{"compound": "Ag3CuTa12O32", "space_group": "P222", "method": "DFT (r2SCAN)", "electronic dielectric permittivity εel (r2SCAN meta-GGA)": 5.82}
{"compound": "BeMgTe2", "space_group": "I-42d, No. 122", "system": "Br_Te defect", "method": "the study of a defect in HSE06 (with r²SCAN+rVV10's lattice and size correction)", "donor ionisation energy EC − ED calculated with HSE06 [eV]": 0.31, "defect acceptor ionization energy EA − EV calculated with HSE06 [eV]": 2.64, "HSE06 ionization energy of the deepest defect level, measured from the nearer band edge [eV]": 0.31}
{"compound": "Sn16Be15CP32", "space_group": "P-4, No. 81", "system": "(111) surface plane", "method": "DFT (r2SCAN)", "surface energy σ [J/m²]": 0.8}
{"compound": "In3Sc10Te3", "space_group": "P-62m, No. 189", "system": "(10-12) surface plane", "method": "r²SCAN+rVV10", "work function [eV]": 3.8}
{"compound": "Sc2W3Al2Si2", "space_group": "Pnma", "system": "(010) surface", "method": "DFT (r2SCAN)", "work function [eV]": 4.5}
{"compound": "Zn2TeS", "space_group": "I-42d, No. 122", "system": "elements: metals", "method": "r²SCAN+rVV10", "lowest formation energy of an AB + BA antisite defect pair [eV]": 5.19}
{"compound": "Zr10Si3Sb3", "space_group": "P-62m, No. 189", "method": "revTPSS", "atomic volume [Å3/atom]": 21}
{"compound": "Ag7Cd4ZnSi4S16", "space_group": "P1", "method": "r²SCANh", "atomic volume [Å3/atom]": 22}